{"compound": "orthorhombic Y₂AgGe (yttrium silver germanide)", "space_group": "#38", "method": "r2SCAN meta-GGA", "calculated band gap [eV]": 0.0}
{"compound": "monoclinic Sr₂Al₂Si₃ (strontium aluminum silicide)", "space_group": "#12", "method": "r2SCAN meta-GGA", "electrons per atom (filled shells, Al 3p)": 2.0, "band centre from the Fermi level (filled shells, Al 3p) [eV]": -3.91, "electrons per atom (filled shells, Si 3p)": 3.5, "band centre from the Fermi level (filled shells, Si 3p) [eV]": -2.04}